DFT results

At the DFT (LDA) level, K2BaTa2O7 in I4/mmm shows a softest optical mode frequency at q = 0 (negative if unstable) of 71.98 cm-1.
According to DFT-PBEsol, trigonal Be₇CdS₅Se₃ in P3m1, #156 has an orientationally averaged effective hole mass (harmonic average) of 0.665 m₀ and a median ħω of optical transitions of 6.631 eV.
According to DFT-PBEsol, monoclinic PtPd₂CoGe₈ in C2, #5 has a volume per atom of 16.3 Å^3/atom.
According to SevenNet-0 (machine-learned potential), cubic TaYCdSrO₆ in F4̄3m, #216 (remark: without LO-TO splitting) has a highest phonon wavenumber at q = 0 (without LO–TO splitting) of 865 cm-1.